At the DFT (r2SCAN) level, rhombohedral Y2AgZn16 intermetallic (R3m) shows a B0 of 96 GPa.